Calculated properties

| Crystal | Space group | Theory | Energy of the lowest competing structure from a structure search relative to this crystal (both relaxed with an MLIP only) [meV/atom] |
|---|---|---|---|
| NbBeH7 | I4/mmm | a learned potential | -82 |